Simulation summary

| crystal | symmetry | case | functional | remark | result |
|---|---|---|---|---|---|
| LiBiI4 | Imma, orthorhombic | - | DFT-PBE | - | a 8.724 Å; length of lattice vector b 8.964 Å; unit-cell parameter c 12.55 Å; mass density 4.895 g/cm³; mean nearest-neighbour (NN) spacing 3.061 Å; shortest interatomic contact 3.000 Å |
| wakefieldite (yttrium vanadate) | - | (110) surface plane, 7.5 Å slab | PBEsol+U | doubtful: it includes the strain energy of another functional's geometry | surface energy 0.9 J m-2 |
| InGaAlN3 | P3m1, trigonal | neutral Vac_Al (site 2 of 2), 36-atom supercell, referenced to the pure elements | DFT-PBEsol | - | ΔEf 8.8 eV |
| FeBi2Se4 | R-3m, rhombohedral | - | rev-vdW-DF2 | - | density of states within about 0.2 eV of the Fermi energy 0.547 states/eV per atom; electron spin polarization in an energy window around EF -92.98 %; highest spin magnetic moment among all atomic sites 3.274 μB |
| anatase titanium(IV) oxide | - | Sb_Ti, doped with 25% antimony | DFT-r2SCAN | - | a 3.847 Å; unit-cell parameter c 9.794 Å; mean dopant-site bond length (CN = 6) 2.013 Å; lattice volume change on a per-atom basis 5.421 % |
| TiMo5 | P4/mmm, tetragonal | - | DFT-PBE | - | volume 16 Å³/atom |
| TiNbVTaO8 | Pm, monoclinic | - | SCAN | doubtful: it includes the strain energy of another functional's geometry | ΔHf -3.0 eV atom⁻¹ |
| SnSSe | C2/m, monoclinic | sheet, 2 monolayers | HSE06@PBE | - | valence band maximum below the vacuum level 6.6 eV |